DFT results

formula	space group	case	lab value	method	calculated band gap [eV]
Ag	Fm-3m	(001) surface, 10.1 Å film	bulk Ag (Fm-3m): band gap 0 eV (a metal, no gap)	DFT-PBEsol	0.00
monoclinic Sn2Pb6Se5Te2S	#6	-	-	hybrid DFT (HSE06)	0.58
Ga4AlAs4Sb	Cm	(010) surface, 8.2 Å film	-	DFT-PBE	0.99
rhombohedral SnPS3	#148	two-dimensional crystal, 2L	-	r2SCAN+rVV10	1.81